r2SCAN+rVV10 run on CsCl-type HoHg (100)/tetragonal WO3 (001) interface (remark: this method failed a lab check: work of separation) finished: work of separation = 4.25 J/m²
r2SCAN+rVV10 run on orthorhombic Zn2SnO4 (101) [spinel (111)]/trigonal HfS2 (0001) interface finished: work of separation = 0.395 J/m², minimum interfacial distance = 2.19 Å, interface dipole potential step ΔV = 1.45 eV
r2SCAN+rVV10 with HSE06 band edges run on rhombohedral BaSnF6 (01-12)/rhombohedral Al2O3 (01-12), lattice match 2 finished: VBM of BaSnF6 relative to Al2O3 = -2.68 eV, CBM of BaSnF6 relative to Al2O3 = -3.13 eV
r2SCAN+rVV10 with HSE06 band edges run on 1L PtS2 in contact with PtTe (remark: this method failed a lab check: a barrier's change between two contacts, against spectra) finished: Schottky barrier height for electrons = 0.860 eV, Schottky barrier height for holes = 1.79 eV
r2SCAN+rVV10 with HSE06 band edges run on ferroelectric orthorhombic ZrO2 (110) with a cubic Nb3Ge (110) overlayer, lattice match 2 (remark: this method failed a lab check: a barrier's change between two metals on one substrate) finished: Schottky barrier height for electrons = 1.22 eV, Schottky barrier height for holes = 4.28 eV
DFT-PBEsol run on Zr-Ir-Zn compound Zr2IrZn [Fm-3m] finished: compression modulus = 160 GPa
r2SCAN+rVV10 with HSE06 band edges run on wurtz-stannite Cu2HgSiS4 (010) with a fcc Au (110) overlayer (remark: this method failed a lab check: a barrier's change between two metals on one substrate) finished: Schottky barrier height for electrons = 0.566 eV, Schottky barrier height for holes = 1.07 eV
r2SCAN+rVV10 run on cementite-type Cr3C (010)/monoclinic La2Si2O7 (001) interface (remark: this method failed a lab check: work of separation) finished: work of separation = 1.92 J/m²
r2SCAN+rVV10 run on Bi (0001) coating on matlockite-type LaOCl (001) (remark: this method failed a lab check: a work of adhesion's change between two substrates) finished: work of separation = 0.270 J/m², metal–substrate work of adhesion W_a (not exceeding 2σ_metal) = 0.273 J/m², Young–Dupré contact angle = 97.0 deg
r2SCAN+rVV10 run on fcc Cu (100)/rosiaite-type PbSb2O6 (11-20) interface (remark: this method failed a lab check: work of separation) finished: work of separation = 1.68 J/m²
r2SCAN+rVV10 run on TaN (10-10) [P-6m2]/tetragonal ZnSiAs2 (101) interface finished: minimum interfacial distance = 2.01 Å, interface dipole potential step ΔV = 0.343 eV
r2SCAN+rVV10 with HSE06 band edges run on Fm-3m YP(100) on R-3m KLaTe2(01-12) (remark: this method failed a lab check: a barrier's change between two metals on one substrate) finished: Schottky barrier height for electrons = 0.129 eV, Schottky barrier height for holes = 1.83 eV
r2SCAN+rVV10 with HSE06 band edges run on orthorhombic BaZnOS (010)/rhombohedral AlF3 (11-20) finished: VBM of BaZnOS relative to AlF3 = 6.31 eV, CBM of BaZnOS relative to AlF3 = -1.06 eV
r2SCAN+rVV10 with HSE06 band edges run on Rh (001) coating on SiO2 (0001) (quartz type) finished: Schottky barrier height for electrons = 2.87 eV
r2SCAN+rVV10 run on WC-type ZrTe (10-11)/SiC (110) [F-43m] interface (remark: this method failed a lab check: work of separation) finished: work of separation = 2.67 J/m²
r2SCAN+rVV10 with HSE06 band edges run on Fd-3m ScNi2(111) on Pnna SnWO4(010) (remark: this method failed a lab check: a barrier's change between two metals on one substrate) finished: Schottky barrier height for electrons = -0.00790 eV, Schottky barrier height for holes = 1.79 eV
r2SCAN+rVV10 with HSE06 band edges run on delafossite CuCrO2 (11-20)/4H SiC (10-10) finished: VBM of CuCrO2 relative to SiC = -0.0176 eV, CBM of CuCrO2 relative to SiC = 0.101 eV
r2SCAN+rVV10 run on tetragonal CuAlSe2 (101)/orthorhombic BaCO3 (001) interface finished: work of separation = 0.547 J/m², minimum interfacial distance = 1.79 Å, interface dipole potential step ΔV = 2.24 eV
r2SCAN+rVV10 with HSE06 band edges run on trigonal CaCd2P2 (10-11)/trigonal La2O2Se (01-11) finished: VBM of CaCd2P2 relative to La2O2Se = 1.38 eV, CBM of CaCd2P2 relative to La2O2Se = -0.268 eV
r2SCAN+rVV10 run on rock-salt LiF (100)/tetragonal BaHfN2 (001) interface finished: work of separation = 0.542 J/m², minimum interfacial distance = 2.17 Å, interface dipole potential step ΔV = 1.03 eV
r2SCAN+rVV10 run on orthorhombic Sr2Si (100)/perovskite YCrO3 (110) interface finished: work of separation = 2.10 J/m², minimum interfacial distance = 2.29 Å, interface dipole potential step ΔV = -0.745 eV
r2SCAN+rVV10 run on Fm-3m Al(111) on R-3 CaMgC2O6(10-11) (remark: this method failed a lab check: work of separation) finished: work of separation = 0.363 J/m²
r2SCAN+rVV10 run on Lu-Ni-Al compound LuNiAl [P-62m] finished: DFT (r2SCAN+rVV10) work of adhesion to the aluminum (111) surface = 2.89 J/m²
r2SCAN+rVV10 with HSE06 band edges run on MgBr2/ZrS3 bilayer finished: CBM of MgBr2 relative to ZrS3 = 2.47 eV
DFT-r2SCAN run on η2-CuAl [C2/m], (51-1) surface finished: E_surf = 1.44 J/m²
r2SCAN+rVV10 with HSE06 band edges run on P4/nmm LaOF(100) on P-3m1 Cs2PtC2(10-10) finished: VBM of LaOF relative to Cs2PtC2 = -2.55 eV, CBM of LaOF relative to Cs2PtC2 = 2.32 eV
r2SCAN+rVV10 with HSE06 band edges run on Cu(111) on BaWO4(001) (scheelite structure) finished: Schottky barrier height for electrons = 2.09 eV
r2SCAN+rVV10 run on rock-salt InTe (111)/Mn5Si3-type Y5Si3 (0001) interface finished: work of separation = 2.38 J/m², minimum interfacial distance = 2.97 Å, work function of InTe minus that of Y5Si3 = 2.58 eV
r2SCAN+rVV10 run on hexagonal Hf (10-11)/orthorhombic BiInO3 (100) interface, lattice match 2 finished: minimum interfacial distance = 1.93 Å, interface dipole potential step ΔV = -0.441 eV
an estimate of the branch point (r2SCAN) run on ZnCdGe2P4 [I-4] finished: charge neutrality level above the VBM = 0.24 eV
r2SCAN+rVV10 run on C49 ZrSi2 (010)/cubic InAs (110) interface (remark: this method failed a lab check: work of separation) finished: work of separation = 1.86 J/m²
r2SCAN+rVV10 with HSE06 band edges run on orthorhombic BaMgF4 (010)/cuprite Cu2O (110) finished: VBM of BaMgF4 relative to Cu2O = -5.20 eV, CBM of BaMgF4 relative to Cu2O = 2.31 eV